PBE run on AgIn, film with its surfaces parallel to the (100) planes, ca. 7 Å thick, in the ordered crystal's own setting, outermost In sites occupied by Al finished: density of states within about 0.2 eV of the Fermi level = 0.343 states/eV per atom
PBE run on Co2AsI (space group P-6m2) finished: density of states within about 0.2 eV of the Fermi level = 0.809 states/eV per atom, mean Fermi velocity = 2.928 10⁵ m/s
PBE+D3(BJ) run on WCSe (space group Pmn2_1) finished: density of states within about 0.2 eV of the Fermi level = 0.343 states/eV per atom
PBE run on Cr2PAs (space group Pmn2_1), (100) surface plane, t_film = 7.8 Å (remark: doubtful) finished: density of states within about 0.2 eV of the Fermi level = 1.116 states/eV per atom
PBEsol run on Pt2Si (space group I4/mmm), (101) surface, 9.9 Å film finished: density of states within about 0.2 eV of the Fermi level = 0.307 states/eV per atom
RPBE run on Ti (space group P6/mmm), (10-10) surface plane, t_film = 12.9 Å finished: density of states within about 0.2 eV of the Fermi level = 1.406 states/eV per atom
PBE run on PtNiGa2 (space group P4/mmm), (110) surface plane, t_film = 8.5 Å (remark: doubtful) finished: density of states within about 0.2 eV of the Fermi level = 0.497 states/eV per atom
LDA run on CuPt-type Ga2AsSb (remark: doubtful) finished: density of states within about 0.2 eV of the Fermi level = 0.030 states/eV per atom
r2SCAN run on LaGeSn (space group I-4m2), (100) surface, 8.7 Å film finished: density of states within about 0.2 eV of the Fermi level = 0.318 states/eV per atom
WC run on PdTe2 (space group P-3m1) finished: density of states within about 0.2 eV of the Fermi level = 0.499 states/eV per atom
PBEsol run on WO2, (100) film, about 10 Å thick, with Se for the outermost O finished: density of states within about 0.2 eV of the Fermi level = 0.448 states/eV per atom
optB88-vdW run on pyrite-type SiP2 (space group Pa-3), (001) surface plane, t_film = 5.7 Å finished: density of states within about 0.2 eV of the Fermi level = 0.059 states/eV per atom
PBE run on Nb2C, (10-10) film, about 11 Å thick, with W for the outermost Nb finished: density of states within about 0.2 eV of the Fermi level = 0.613 states/eV per atom
PBEsol run on NbMn (space group Cmmm), (010) surface plane, t_film = 8.9 Å finished: density of states within about 0.2 eV of the Fermi level = 1.085 states/eV per atom, spin polarisation near the Fermi level = -4.82 %, largest spin moment on one atom = 1.533 μB
r2SCAN run on TiW (space group Cmmm), (100) surface plane, t_film = 6.3 Å finished: density of states within about 0.2 eV of the Fermi level = 1.552 states/eV per atom
rev-vdW-DF2 run on rock-salt InP (space group Fm-3m) finished: density of states within about 0.2 eV of the Fermi level = 0.561 states/eV per atom, mean Fermi velocity = 7.223 10⁵ m/s
PBEsol run on fcc Pt, (001) surface plane, t_film = 3.9 Å finished: density of states within about 0.2 eV of the Fermi level = 1.771 states/eV per atom
LDA run on ZrTiSi4 (space group F222), (110) surface plane, t_film = 4.3 Å (remark: doubtful) finished: density of states within about 0.2 eV of the Fermi level = 0.466 states/eV per atom
PBEsol run on Si5C2Ge3 (space group I-4m2), (100) surface plane, t_film = 3.6 Å finished: density of states within about 0.2 eV of the Fermi level = 0.193 states/eV per atom
PBE run on B2 CoAl, (110) surface plane, t_film = 4.0 Å finished: density of states within about 0.2 eV of the Fermi level = 1.347 states/eV per atom
PBEsol run on InZrCN, film with its surfaces parallel to the (110) planes, ca. 9 Å thick, in the ordered crystal's own setting, outermost In sites occupied by Ga finished: density of states within about 0.2 eV of the Fermi level = 0.257 states/eV per atom
PBEsol run on B2 NiAl (space group Pm-3m), (110) surface, 12.1 Å film finished: density of states within about 0.2 eV of the Fermi level = 0.446 states/eV per atom
PBEsol run on AgTiGe, film with its surfaces parallel to the (10-10) planes, ~12 Å thick, indexed on the ordered crystal's axes finished: density of states within about 0.2 eV of the Fermi level = 0.834 states/eV per atom, spin polarisation near the Fermi level = -4.22 %, largest spin moment on one atom = 0.636 μB
PBEsol run on MgAg2 (space group Cmcm) finished: density of states within about 0.2 eV of the Fermi level = 0.324 states/eV per atom
PBEsol run on PbSn (space group Pmma) finished: density of states within about 0.2 eV of the Fermi level = 0.181 states/eV per atom
PBEsol run on ZrC, film with its surfaces parallel to the (001) planes, ≈9 Å thick, Zr → Mo substitution at the outermost Zr sites finished: density of states within about 0.2 eV of the Fermi level = 0.553 states/eV per atom
revPBE run on CoCu2 (space group P-3m1) finished: density of states within about 0.2 eV of the Fermi level = 0.770 states/eV per atom, mean Fermi velocity = 4.075 10⁵ m/s, spin polarisation near the Fermi level = -59.00 %, largest spin moment on one atom = 1.665 μB
PBE run on TiMo5 (space group P2/m) finished: density of states within about 0.2 eV of the Fermi level = 0.606 states/eV per atom
BLYP run on LuAl3 (space group P6_3/mmc), (0001) surface plane, t_film = 6.9 Å (remark: doubtful) finished: density of states within about 0.2 eV of the Fermi level = 0.482 states/eV per atom
PBE run on Fe2NiNO (space group I4mm), (110) surface plane, t_film = 5.9 Å (remark: doubtful) finished: density of states within about 0.2 eV of the Fermi level = 0.889 states/eV per atom
PBE run on TaTiSi2, film with its surfaces parallel to the (100) planes, ca. 10 Å thick, in the ordered crystal's own setting, outermost Ti sites occupied by W (remark: doubtful) finished: density of states within about 0.2 eV of the Fermi level = 0.685 states/eV per atom
PBEsol run on PtNi3Al4 (space group P4/mmm), (110) surface plane, t_film = 10.2 Å finished: density of states within about 0.2 eV of the Fermi level = 0.459 states/eV per atom